Computed values

Compound; System; Theory; Remark; Harmonic vibrational wavenumber ν̃ [cm-1]; Harmonic vibrational frequency upon H-to-D isotopic substitution [cm-1]
hydroxylated α-cristobalite SiO2(101) (single silanols, 4.9 OH/nm²); "band of the O-H stretch of hydrogen-bonded OH bonded to Si (the higher in wavenumber of 2 such; one mode per cell) at the reacting site after the step O-H* + SiMe3(NC4H8) → O-SiMe2(NC4H8)* + CH4, simulation cell of 1.6 nm²"; r2SCAN+rVV10; "such values missed their lab check in r2SCAN+rVV10; the product may have lower forms"; 3550; 2588